First-principles data

monolayer WSe2 capped with amorphous HfO2, Se vacancy (charge 0; 1.6 Å into the monolayer WSe2 from the interface; nearest its centre are W at 2.4 Å, W at 2.4 Å and W at 2.5 Å) in a stack; PBEsol on HSE06+D3(BJ) geometries (remark: atoms' shifts narrowly missed their lab check; one small model of the interface); initial-state Se 3d binding-energy shift caused by the defect (one atom 3.5 Å from the defect's centre) -0.09 eV; initial-state O 1s binding-energy shift caused by the defect (one atom 3.5 Å from the defect's centre) -0.02 eV; initial-state Hf 4f binding-energy shift caused by the defect (one atom 3.8 Å from the defect's centre) -0.04 eV; initial-state W 4f binding-energy shift caused by the defect (mean over 2 atoms 4.1 Å from the defect's centre) 0.04 eV; initial-state W 4f binding-energy shift caused by the defect (one atom 4.2 Å from the defect's centre) 0.03 eV; initial-state O 1s binding-energy shift caused by the defect (one atom 4.2 Å from the defect's centre) 0.00 eV